{"formula": "HfO₂(1̄11) (monoclinic, hydroxylated, terminal OH 2.3/nm², bridging OH 2.3/nm²)", "case": "bis(ethylcyclopentadienyl)ruthenium adsorbed, surface cell area 1.31 nm²", "xc": "transition-state theory on rev-vdW-DF2//r2SCAN+rVV10", "remark": "not checked against measurements", "Arrhenius activation energy of molecular desorption at 250 °C [eV]": 0.76, "log10 k_des (k_des in s⁻¹) for desorption of the intact molecule at 150 °C": 8.7, "log10 k_des (k_des in s⁻¹) for desorption of the intact molecule at 250 °C": 10.5, "log10 k_des (k_des in s⁻¹) for desorption of the intact molecule at 350 °C": 11.6, "log10 k_des (k_des in s⁻¹) for desorption of the intact molecule at 450 °C": 12.4}